Computed values

Compound; Symmetry; System; Method; Result
Al2 As4 B1 In1; Pm; -2.4% [100] uniaxial strain; LDA; "cell length a 5.447 Å; b-axis length 3.884 Å; length of lattice vector c 7.845 Å; calculated density 4.795 g/cc; mean NN distance 2.274 Å; minimum first-shell distance around In 2.543 Å"
Ga1 Mn6 Sn1; P-6m2; +1.6% [0001] uniaxial strain; PBEsol; "cell length a 5.217 Å; length of lattice vector c 4.234 Å; calculated density 8.620 g/cc; mean NN distance 2.476 Å; minimum first-shell distance around Ga 2.613 Å; distance from gallium to the furthest atom in its first coordination sphere 2.627 Å"
Co7 Fe1; P-6m2; (0001) biaxial strain, ε = +1.6%; PBEsol; "cell length a 4.989 Å; length of lattice vector c 3.957 Å; calculated density 9.120 g/cc; mean NN distance 2.446 Å; minimum first-shell distance around Fe 2.451 Å; distance from iron to the furthest atom in its first coordination sphere 2.494 Å"
N7 Ti6 Zr1; C2/m; (001) biaxial strain, ε = +0.75%; PBEsol; "cell length a 10.06 Å; b-axis length 3.039 Å; length of lattice vector c 9.017 Å; calculated density 5.769 g/cc; mean NN distance 2.090 Å; minimum first-shell distance around Zr 2.202 Å"